Simulation summary

Compound, System, Functional, Remark, Result
otherwise H-covered Si(001)-2×1, "band of the B-Cl stretch of Cl bonded to B (mixed with the Si-B stretch of B bonded to two Cl and Si; one mode per cell) at the reacting site after the step BCl3(g) → BCl2* + Cl* (at the two atoms of one dimer (bare Si and bare Si)), 2.4 nm² cell", r2SCAN+rVV10, "not checked against measurements; this method's intensities are noisy on Si and Ge, and weak ones by twofold or more; the product may have lower forms", surface-normal component of the infrared intensity per cell 38 km/mol
α-cristobalite SiO2(101) with 4.9 single silanols per nm², "band of the Si-O stretch of OH bonded to Si (mixed with the bend of OH bonded to Si; motion of the slab's own bonds; 5 modes per cell) at the reacting site before the step O-H* + HfBr4 → O-HfBr3* + HBr, 1.6 nm² cell", PBEsol, "not checked against measurements; rough, from few k-points", sum of the two in-plane components of the infrared intensity per cell 720 km/mol